Lu3GeSe2 [Immm, #71], at the lattice parameters of Sc3GeSe2 / HSE06 / calculated band gap: 0.0 eV
InCu [P63/mmc, #194] / r2SCAN / density: 7.964 g/cm³ / mean distance to the nearest neighbour: 2.585 Å / lattice constant a: 4.176 Å / lattice constant c: 4.925 Å / mean distance from the Cu site to its 8 nearest neighbours: 2.646 Å